DFT results

We ran DFT (PBE) on Ta2SiGe (Immm) and found that its density of states within about 0.2 eV of the Fermi level is 0.474 states/eV per atom and its mean Fermi velocity is 6.661 10⁵ m/s. We ran PET-OMat-S (machine-learned potential) on tantalum niobium phosphide (Ta2NbP3) (P-6, hexagonal) and found that its bulk modulus is 155 GPa.